Computed values

* Ba3STe2 [P-3m1, no. 164]: r2SCAN meta-GGA elastic constant C13 25.21 GPa, elastic constant C33 52.84 GPa, elastic constant C44 27.53 GPa, Poisson's ratio (Hill average) 0.258, longitudinal speed of sound in a polycrystal 3.553 km/s, transverse speed of sound in a polycrystal 2.028 km/s
* NiTiHf2 [P4mm, no. 99]: DFT (PBEsol) elastic constant C13 109.6 GPa, elastic constant C33 167.1 GPa, elastic constant C44 66.97 GPa, Drude plasma energy (mean over directions) 3.790 eV, Drude plasma energy (in the basal plane) 3.886 eV, Drude plasma energy (along c) 3.590 eV
* CuAuAg2 [P4/mmm, no. 123]: DFT (PBEsol) elastic constant C13 130.2 GPa, elastic constant C33 157.1 GPa, elastic constant C44 56.73 GPa, Drude plasma energy (mean over directions) 8.506 eV, Drude plasma energy (in the basal plane) 8.585 eV, Drude plasma energy (along c) 8.346 eV
* AlYCO [P63mc, no. 186]: DFT (PBEsol) elastic constant C13 105.5 GPa, elastic constant C33 273.4 GPa, elastic constant C44 108.0 GPa, Poisson's ratio (Hill average) 0.236, longitudinal speed of sound in a polycrystal 8.139 km/s, transverse speed of sound in a polycrystal 4.781 km/s
* AlCuAg2 [P4mm, no. 99]: DFT (PBEsol) elastic constant C13 118.5 GPa, elastic constant C33 132.1 GPa, elastic constant C44 74.14 GPa, Drude plasma energy (mean over directions) 7.627 eV, Drude plasma energy (in the basal plane) 7.822 eV, Drude plasma energy (along c) 7.221 eV
* Pd2SSe [P-4m2]: r2SCAN meta-GGA elastic constant C13 94.76 GPa, elastic constant C33 222.9 GPa, elastic constant C44 9.27 GPa, Poisson's ratio (Hill average) 0.419, longitudinal speed of sound in a polycrystal 4.308 km/s, transverse speed of sound in a polycrystal 1.607 km/s
* AgRuHfY [P4mm, no. 99]: DFT (PBEsol) elastic constant C13 90.88 GPa, elastic constant C33 147.6 GPa, elastic constant C44 45.03 GPa, Drude plasma energy (mean over directions) 4.546 eV, Drude plasma energy (in the basal plane) 4.569 eV, Drude plasma energy (along c) 4.500 eV
* Ca3SSe2 [P-3m1, no. 164]: DFT (PBEsol) elastic constant C13 35.58 GPa, elastic constant C33 93.66 GPa, elastic constant C44 44.56 GPa, Poisson's ratio (Hill average) 0.226, longitudinal speed of sound in a polycrystal 5.434 km/s, transverse speed of sound in a polycrystal 3.232 km/s
* Al2Pt5Gd [I4/mmm, no. 139]: r2SCAN meta-GGA elastic constant C13 149.0 GPa, elastic constant C33 251.7 GPa, elastic constant C44 79.75 GPa, largest spin moment on one atom 7.040 μB, Poisson's ratio (Hill average) 0.336, longitudinal speed of sound in a polycrystal 4.238 km/s
* gallium arsenate [I-4, no. 82]: r2SCAN meta-GGA elastic constant C13 22.08 GPa, elastic constant C33 43.55 GPa, elastic constant C44 16.30 GPa, Poisson's ratio (Hill average) 0.245, longitudinal speed of sound in a polycrystal 3.575 km/s, transverse speed of sound in a polycrystal 2.077 km/s
* Mg5O2Te3 [I-4m2, no. 119]: DFT (PBEsol) elastic constant C13 34.47 GPa, elastic constant C33 103.0 GPa, elastic constant C44 1.89 GPa, Poisson's ratio (Hill average) 0.407
* SnPb3O6 [R-3, no. 148]: DFT (PBEsol) elastic constant C13 56.76 GPa, elastic constant C33 157.1 GPa, elastic constant C44 51.20 GPa, Poisson's ratio (Hill average) 0.294, longitudinal speed of sound in a polycrystal 4.227 km/s, transverse speed of sound in a polycrystal 2.284 km/s
* Li2RbAs [R-3m, no. 166]: DFT (PBEsol) elastic constant C13 0.37 GPa, elastic constant C33 34.77 GPa, elastic constant C44 5.31 GPa, Poisson's ratio (Hill average) 0.215
* Sn3S2Se4 [P3m1, no. 156]: rVV10 elastic constant C13 19.37 GPa, elastic constant C33 32.83 GPa, elastic constant C44 9.31 GPa, Poisson's ratio (Hill average) 0.283
* GaAlSe2 [P-6m2]: rVV10 elastic constant C13 12.24 GPa, elastic constant C33 38.27 GPa, elastic constant C44 9.24 GPa, Poisson's ratio (Hill average) 0.262
* NbAlPb2O6 [P4/mmm, no. 123]: DFT (PBEsol) elastic constant C13 118.8 GPa, elastic constant C33 293.5 GPa, elastic constant C44 106.1 GPa, Poisson's ratio (Hill average) 0.262, longitudinal speed of sound in a polycrystal 6.146 km/s, transverse speed of sound in a polycrystal 3.490 km/s